{"compound": "bare Ru(0001) surface", "system": "ordered monolayer of the phosphonic acid C12H24F3O3P (R-PO(OH)2 → RPO3H* + ½ H2, R = 12,12,12-trifluorododecyl), 3.97 molecules per nm², 1 per cell", "method": "rev-vdW-DF2", "remark": "this kind of calculation missed its lab check", "d_SAM (top uncoated-surface atom to top adsorbate atom, excl. H) [Å]": 15.2}
{"compound": "bare W(110) surface", "system": "ordered monolayer of the carboxylic acid C13H26O2 (R-COOH → RCOO* + ½ H2, R = dodecyl), 4.72 molecules per nm², 1 per cell", "method": "rev-vdW-DF2", "remark": "this kind of calculation missed its lab check", "d_SAM (top uncoated-surface atom to top adsorbate atom, excl. H) [Å]": 15.9}
{"compound": "(001) face of bare monoclinic HfO2", "system": "ordered monolayer of the thiol C12H26S (R-SH → RS* + H*, R = dodecyl, H* on a surface anion), 3.79 molecules per nm², 1 per cell", "method": "rev-vdW-DF2", "remark": "this kind of calculation missed its lab check", "d_SAM (top uncoated-surface atom to top adsorbate atom, excl. H) [Å]": 11.3}
{"compound": "clean TiN(100) surface", "system": "ordered monolayer of the phosphonic acid C11H25O3P (R-PO(OH)2 → RPO3H* + ½ H2, R = undecyl), 3.2 molecules per nm², 2 per cell", "method": "rev-vdW-DF2", "remark": "this kind of calculation missed its lab check", "d_SAM (top uncoated-surface atom to top adsorbate atom, excl. H) [Å]": 11.3}
{"compound": "bare Mo(110) surface", "system": "ordered monolayer of the phosphonic acid C4H11O3P (R-PO(OH)2 → RPO3H* + ½ H2, R = butyl), 3.58 molecules per nm², 1 per cell", "method": "rev-vdW-DF2", "remark": "this kind of calculation missed its lab check", "d_SAM (top uncoated-surface atom to top adsorbate atom, excl. H) [Å]": 6.8}
{"compound": "clean Cu2O(111) surface", "system": "ordered monolayer of the thiol C8H18S (R-SH → RS* + H*, R = octyl, H* on a surface anion), 4.84 molecules per nm², 3 per cell", "method": "rev-vdW-DF2", "remark": "this kind of calculation missed its lab check; a non-stoichiometric surface may be more stable; the molecules pull a cation off the surface, and may etch it", "d_SAM (top uncoated-surface atom to top adsorbate atom, excl. H) [Å]": 10.1}
{"compound": "hydroxyl-covered (0001) plane of α-phase Al2O3 with 15.3 × 10¹⁴ bridging OH groups per cm²", "system": "ordered monolayer of the aminosilane C14H16F17NSi (O-H* + R-SiMe2(NMe2) → O-SiMe2R* + HNMe2, R = 1H,1H,2H,2H-perfluorodecyl), 3.41 molecules per nm², 2 per cell", "method": "rev-vdW-DF2", "remark": "this kind of calculation missed its lab check", "d_SAM (top uncoated-surface atom to top adsorbate atom, excl. H) [Å]": 15.8}
{"compound": "bare Cu(111) surface", "system": "ordered monolayer of the carboxylic acid C13H10O2 (R-COOH → RCOO* + ½ H2, R = biphenyl-4-yl), 5.21 molecules per nm², 2 per cell", "method": "rev-vdW-DF2", "remark": "this kind of calculation missed its lab check", "d_SAM (top uncoated-surface atom to top adsorbate atom, excl. H) [Å]": 11.1}
{"compound": "bare monoclinic WO3(001)", "system": "ordered monolayer of the phosphonic acid C2H7O3P (R-PO(OH)2 → RPO3H* + H*, R = ethyl, H* on a surface anion), 1.84 molecules per nm², 1 per cell", "method": "rev-vdW-DF2", "remark": "this kind of calculation missed its lab check; protons moved, so the layer isn't quite the equation's product", "d_SAM (top uncoated-surface atom to top adsorbate atom, excl. H) [Å]": 2.1}
{"compound": "bare anatase TiO2(101)", "system": "ordered monolayer of the carboxylic acid C13H26O2 (R-COOH → RCOO* + H*, R = dodecyl, H* on a surface anion), 2.58 molecules per nm², 1 per cell", "method": "rev-vdW-DF2", "remark": "this kind of calculation missed its lab check", "d_SAM (top uncoated-surface atom to top adsorbate atom, excl. H) [Å]": 8.8}
{"compound": "bare Co(0001)", "system": "ordered monolayer of the phosphonic acid C8H19O3P (R-PO(OH)2 → RPO3* + H2, R = octyl), 4.76 molecules per nm², 1 per cell", "method": "rev-vdW-DF2", "remark": "this kind of calculation missed its lab check", "d_SAM (top uncoated-surface atom to top adsorbate atom, excl. H) [Å]": 10.9}
{"compound": "Si(100)-(2×1), with one H on each dimer atom", "system": "ordered monolayer of the alkyne C6H10 (Si-H* + R-C≡CH → Si-CH=CHR*, R = butyl), 3.38 molecules per nm², 2 per cell", "method": "rev-vdW-DF2", "remark": "this kind of calculation missed its lab check", "d_SAM (top uncoated-surface atom to top adsorbate atom, excl. H) [Å]": 5.2}
{"compound": "bare Ta(110) surface", "system": "ordered monolayer of the carboxylic acid C5H10O2 (R-COOH → RCOO* + ½ H2, R = butyl), 3.72 molecules per nm², 2 per cell", "method": "rev-vdW-DF2", "remark": "this kind of calculation missed its lab check; a carboxylate has bent over, and binds through its carbon too", "d_SAM (top uncoated-surface atom to top adsorbate atom, excl. H) [Å]": 5.9}
{"compound": "(-111) face of bare monoclinic ZrO2", "system": "ordered monolayer of the amine C12H27N (R-NH2 → RNH2*, R = dodecyl), 2.25 molecules per nm², 1 per cell", "method": "rev-vdW-DF2", "remark": "this kind of calculation missed its lab check", "d_SAM (top uncoated-surface atom to top adsorbate atom, excl. H) [Å]": 7.3}
{"compound": "bare Ag(111) surface", "system": "ordered monolayer of the carboxylic acid C5H10O2 (R-COOH → RCOO* + ½ H2, R = butyl), 3.97 molecules per nm², 2 per cell", "method": "rev-vdW-DF2", "remark": "this kind of calculation missed its lab check", "d_SAM (top uncoated-surface atom to top adsorbate atom, excl. H) [Å]": 6.0}
{"compound": "bare wurtzite ZnO(10-10)", "system": "ordered monolayer of the phosphonic acid C8H19O3P (R-PO(OH)2 → RPO3H* + H*, R = octyl, H* on a surface anion), 3.98 molecules per nm², 2 per cell", "method": "rev-vdW-DF2", "remark": "this kind of calculation missed its lab check; a proton has passed between the heads, so the equation gives their average form", "d_SAM (top uncoated-surface atom to top adsorbate atom, excl. H) [Å]": 10.8}
{"compound": "(101) surface of α-cristobalite SiO2 with a single-silanol density of 4.9 nm⁻²", "system": "ordered monolayer of the silanetriol C8H20O3Si (O-H* + R-Si(OH)3 → O-Si(OH)2R* + H2O, R = octyl), 4.9 molecules per nm², 2 per cell", "method": "rev-vdW-DF2", "remark": "this kind of calculation missed its lab check; the silanes aren't cross-linked", "d_SAM (top uncoated-surface atom to top adsorbate atom, excl. H) [Å]": 11.7}